AgCrOF2 [Pmma]
functional: GGA-PBE
magnetic moment: 0.00 μB per atom

S$_6$SnZr$_2$ [P$\bar{3}$m1, no. 164]
functional: r2SCAN+rVV10
magnetic moment: 0.00 μB per atom

I$_6$K$_2$Os [P2$_1$/c, no. 14]
functional: r2SCAN+rVV10
magnetic moment: 0.00 μB per atom

InNaSc$_2$Se$_4$ [C2/m, no. 12]
functional: HSEsol
magnetic moment: 0.00 μB per atom

AlIO [Pca2$_1$, no. 29]
functional: r2SCAN+D4
magnetic moment: 0.00 μB per atom

BrCa$_2$Cl$_5$Cs$_2$ [I4/mmm, no. 139]
functional: r2SCAN+rVV10
magnetic moment: 0.00 μB per atom

LiLu$_2$NaO$_4$ [C2/c, no. 15]
functional: HSE
magnetic moment: 0.00 μB per atom

MgO$_8$V$_3$Zn$_2$ [P$\bar{1}$, no. 2]
functional: r2SCAN+U
magnetic moment: 0.00 μB per atom